First-principles data

As2BiLa4Sb (P2/m, #10), uniaxially strained by +1.2% along [100] / r2SCAN / volume 32.9 Å^3/atom